Q: What does r²SCAN give for a neutral vacancy on the Si sublattice (3-fold site) in Si2CGe (P6_3mc, hexagonal) (32-atom cell)?
A: The density of states within about 0.4 eV of the Fermi level is 0.166 states/eV per atom.

Task: estimate the GGA-PBE result for a neutral interstitial O atom in CaF2-type platinum dialuminide (24-atom cell).
Answer: density of states within about 0.4 eV of the Fermi level 0.358 states/eV per atom

Task: estimate the GGA-PBEsol result for SnSi7C6Ge2 (Pm, monoclinic).
Answer: density of states within about 0.4 eV of the Fermi level 0.125 states/eV per atom

Task: estimate the r²SCAN result for a P dopant on a N site in WN (tungsten mononitride) (P6_3mc, hexagonal) (1 in 18).
Answer: density of states within about 0.4 eV of the Fermi level 0.489 states/eV per atom

Q: What does GGA-PBEsol give for AgTeSe2 (I4/mmm, tetragonal)?
A: The density of states within about 0.4 eV of the Fermi level is 0.448 states/eV per atom and the highest zone-centre vibration of the computed cell is 164.1 cm⁻¹.

Task: estimate the SCAN result for a Sb dopant on a Te site (site 1 of 4) in MoWTe4 (P2_1/m, monoclinic) (6.25% Sb).
Answer: density of states within about 0.4 eV of the Fermi level 0.281 states/eV per atom

Task: estimate the GGA-PBEsol result for Nb3TaP4 (Pmm2, orthorhombic) (under -1.2% of biaxial strain in the (010) plane ({100} on the underlying tetragonal axes)) (remark: doubtful: the average over energy may be far from the value at the Fermi level itself, and can even change the other way).
Answer: density of states within about 0.4 eV of the Fermi level 0.219 states/eV per atom

Task: estimate the MS2 result for MgCu2ZrC2 (P4/mmm).
Answer: density of states within about 0.4 eV of the Fermi level 0.462 states/eV per atom

Q: What does GGA-PBE give for Bi8PdPt3 (R-3, rhombohedral)?
A: The density of states within about 0.4 eV of the Fermi level is 0.426 states/eV per atom.

Task: estimate the WC result for a neutral Al vacancy (site 4 of 4) in RhCu3Al8 (C2) (36-atom cell).
Answer: density of states within about 0.4 eV of the Fermi level 0.377 states/eV per atom

Task: estimate the LDA result for MgCu2-type Pd2Ba.
Answer: density of states within about 0.4 eV of the Fermi level 0.319 states/eV per atom

Task: estimate the GGA-PBEsol result for a vanadium dopant on a Ti site in C54 titanium disilicide (8.33% V).
Answer: density of states within about 0.4 eV of the Fermi level 0.348 states/eV per atom